DD-RSH-CAM predicts that Li on Hg's site in Mg3HgO4 in Cmmm (remark: further charges may be stable) has a (-1/0) thermodynamic transition level above the valence band edge of 0.98 eV and a (-1/0) thermodynamic transition level below the conduction band edge of 2.33 eV.
DFT-HSE06 gives magnesium at the copper position (Mg(Cu)) in Cu1 Er1 S2 in Pnma (remark: 4f levels left out) a (0/+1) thermodynamic transition level above the valence band edge of 2.61 eV and a (0/+1) thermodynamic transition level below the conduction band edge of 0.05 eV.
DFT-HSE06 gives aluminum on the silicon site (Al(Si)) in Al2 Mg1 N4 Si1 in I-42m a (-1/0) thermodynamic transition level above the valence band edge of 0.90 eV and a (-1/0) thermodynamic transition level below the conduction band edge of 3.58 eV.
DFT-HSE06 gives a barium vacancy defect (Vac(Ba)) in Ba4 O10 Zr3 in I4/mmm (site 4e at 0 0 0.3) a (-1/0) thermodynamic transition level above the valence band edge of 0.60 eV, a (-1/0) thermodynamic transition level below the conduction band edge of 4.09 eV, a (-2/-1) thermodynamic transition level above the valence band edge of 0.63 eV and a (-2/-1) thermodynamic transition level below the conduction band edge of 4.06 eV.
DFT-HSE06 predicts that Si on Ga's site in Cu2GaAlSe4 in I-42m has a (0/+1) thermodynamic transition level above the valence band edge of 1.35 eV and a (0/+1) thermodynamic transition level below the conduction band edge of 0.02 eV.
DFT-HSE06 gives tungsten at the niobium position (W(Nb)) in Li8 Nb2 O9 in P-1 (site 2i at 0.24 0.13 0.64) a (0/+1) thermodynamic transition level above the valence band edge of 3.99 eV and a (0/+1) thermodynamic transition level below the conduction band edge of 0.95 eV.
r2SCAN+rVV10 with HSE06 band edges gives molybdenum at the arsenic position (Mo(As)) in As1 Cu1 O4 in C2/m (remark: further charges may be stable) a (0/+1) thermodynamic transition level above the valence band edge of 1.31 eV and a (0/+1) thermodynamic transition level below the conduction band edge of 0.84 eV.
r2SCAN with HSE06 band edges predicts that magnesium at the scandium position (Mg(Sc)) in O12 Sc6 Te1 in R-3 (remark: further charges may be stable) has a (-1/0) thermodynamic transition level above the valence band edge of 1.18 eV and a (-1/0) thermodynamic transition level below the conduction band edge of 4.22 eV.
DFT-HSE06 predicts that chlorine at the oxygen position (Cl(O)) in strontium zirconate in Pnma (site 4c at 0.48 0.25 0.57) (remark: further charges may be stable) has a (0/+1) thermodynamic transition level above the valence band edge of 5.31 eV and a (0/+1) thermodynamic transition level below the conduction band edge of 0.00 eV.
r2SCAN with HSE06 band edges gives phosphorus at the carbon position (P(C)) in C3 Sc4 in I-43d (remark: further charges may be stable) a (0/+1) thermodynamic transition level above the valence band edge of 1.01 eV and a (0/+1) thermodynamic transition level below the conduction band edge of 0.00 eV.
DFT-HSE06 gives bismuth on the tantalum site (Bi(Ta)) in orthorhombic bismuth tantalate a (0/+2) thermodynamic transition level above the valence band edge of 0.34 eV, a (0/+2) thermodynamic transition level below the conduction band edge of 4.11 eV, a (-2/0) thermodynamic transition level above the valence band edge of 2.25 eV and a (-2/0) thermodynamic transition level below the conduction band edge of 2.21 eV.
r2SCAN+rVV10 with HSE06 band edges gives Zr on Y's site in YCuTe2 in P3m1 a (0/+1) thermodynamic transition level above the valence band edge of 0.68 eV and a (0/+1) thermodynamic transition level below the conduction band edge of 0.44 eV.
DFT-HSE06 predicts that V on Hf's site in Ca2Hf7O16 in R-3 (site 3a at 0 0 0) has a (0/+1) thermodynamic transition level above the valence band edge of 1.85 eV, a (0/+1) thermodynamic transition level below the conduction band edge of 4.13 eV, a (-1/0) thermodynamic transition level above the valence band edge of 2.87 eV, a (-1/0) thermodynamic transition level below the conduction band edge of 3.10 eV, a (-2/-1) thermodynamic transition level above the valence band edge of 4.55 eV and a (-2/-1) thermodynamic transition level below the conduction band edge of 1.43 eV.
r2SCAN+rVV10 with HSE06 band edges gives the hydrogen interstitial (H(i)) in ordered Mg0.25Hg0.25Cd0.5S in I-42m (remark: further charges may be stable) a (-1/+1) thermodynamic transition level above the valence band edge of 2.14 eV and a (-1/+1) thermodynamic transition level below the conduction band edge of 0.08 eV.
DFT-HSE06 gives antimony at the germanium position (Sb(Ge)) in Ba1 Cu6 Ge2 S8 in Pbcm (site 4c at 0.01 0.25 0) (remark: further charges may be stable) a (-1/+1) thermodynamic transition level above the valence band edge of 0.98 eV and a (-1/+1) thermodynamic transition level below the conduction band edge of 1.11 eV.
DFT-HSE06 gives oxygen at the phosphorus position (O(P)) in chalcopyrite GaAs0.5P0.5 a (0/+1) thermodynamic transition level above the valence band edge of 1.18 eV, a (0/+1) thermodynamic transition level below the conduction band edge of 0.87 eV, a (-1/0) thermodynamic transition level above the valence band edge of 1.56 eV and a (-1/0) thermodynamic transition level below the conduction band edge of 0.50 eV.
r2SCAN with HSE06 band edges gives an oxygen interstitial (O(i)) in CaFe2O4-type BaLa2O4 (remark: further charges may be stable) a (-2/0) thermodynamic transition level above the valence band edge of 2.06 eV and a (-2/0) thermodynamic transition level below the conduction band edge of 2.49 eV.
DD-RSH-CAM predicts that As vacancy in Sr3As4 in Fdd2 (site 16b at 0.09 0.33 0.48) (remark: further charges may be stable) has a (0/+1) thermodynamic transition level above the valence band edge of 1.17 eV and a (0/+1) thermodynamic transition level below the conduction band edge of 0.03 eV.
DD-RSH-CAM predicts that bromine at the selenium position (Br(Se)) in Ge1 In1 Se1 in R-3m has a (0/+1) thermodynamic transition level above the valence band edge of 0.93 eV and a (0/+1) thermodynamic transition level below the conduction band edge of 0.01 eV.
r2SCAN with HSE06 band edges predicts that aluminum at the magnesium position (Al(Mg)) in LiNbO3-type magnesium metastannate has a (0/+1) thermodynamic transition level above the valence band edge of 4.10 eV and a (0/+1) thermodynamic transition level below the conduction band edge of 0.04 eV.
DD-RSH-CAM predicts that a selenium vacancy defect (Vac(Se)) in Ba3 Br1 In1 Se4 in I4/mcm has a (0/+2) thermodynamic transition level above the valence band edge of 1.78 eV and a (0/+2) thermodynamic transition level below the conduction band edge of 1.95 eV.
DFT-HSE06 gives nitrogen at the selenium position (N(Se)) in Cd3 S2 Se1 in Fdd2 (remark: further charges may be stable) a (-1/0) thermodynamic transition level above the valence band edge of 0.43 eV and a (-1/0) thermodynamic transition level below the conduction band edge of 1.46 eV.
DD-RSH-CAM predicts that Al on Hf's site in Cs2HfF6 in P-3m1 (remark: further charges may be stable) has a (0/+1) thermodynamic transition level above the valence band edge of 2.16 eV, a (0/+1) thermodynamic transition level below the conduction band edge of 11.35 eV, a (-1/0) thermodynamic transition level above the valence band edge of 5.08 eV and a (-1/0) thermodynamic transition level below the conduction band edge of 8.43 eV.
r2SCAN with HSE06 band edges gives boron at the silicon position (B(Si)) in ordered TiPtSn0.5Si0.5 in Pm (site 1a at 0.25 0 0.24) a (0/+1) thermodynamic transition level above the valence band edge of 0.12 eV, a (0/+1) thermodynamic transition level below the conduction band edge of 1.31 eV, a (-1/0) thermodynamic transition level above the valence band edge of 0.15 eV and a (-1/0) thermodynamic transition level below the conduction band edge of 1.28 eV.